Computed values

## a-InGaO (In:Ga = 2:1), In atom (bonded to 5 O; 3.71 Å from the defect) at interstitial H (charge -1; as a hydroxyl; nearest metals In at 2.8 Å, In at 2.9 Å, Ga at 2.9 Å, In at 3.0 Å and In at 3.1 Å)
DFT-r2SCAN results
remark: such values missed their lab check, which had only other elements; a learned potential made the glass; metals trap two of the electrons, and in HSE06 such forms are almost never as stable as charge +1; includes a lasting rearrangement of the glass
quadrupole coupling C_Q of ¹¹⁵In: 187 MHz
field-gradient asymmetry η: 0.68